germanium (100) surface (2×1) whose dimers each carry one hydrogen atom and one OH group, with all the groups on the same side of the row, Cl atom (in Cl5Si2; bonded to Si; one of 5 alike) of the adsorbed product of the step O-H* + Si2Cl6 → O-Si(SiCl3)Cl2* + HCl (SiCl3 = trichlorosilyl), coverage 0.78 per nm²
functional: r2SCAN+rVV10
remark: the product may have lower forms
interatomic distance between bonded Cl and Si atoms: 2.03 Å
Δz above the uppermost heavy atom of the adsorbate-free surface: 4.2 Å

bare Cu(100) slab, Cl atom (in Cl3Si; bonded to Si, and to Cu of the surface; one of 2 alike) of reacted SiCl4 (split into Cl3Si (on Cu) and Cl (on Cu)), coverage 0.99 per nm²
functional: r2SCAN+rVV10
remark: other products may be lower
interatomic distance between bonded Cl and Si atoms: 2.14 Å
r(Cl_ads–Cu_surf): 2.53 Å
Δz above the uppermost heavy atom of the adsorbate-free surface: 2.6 Å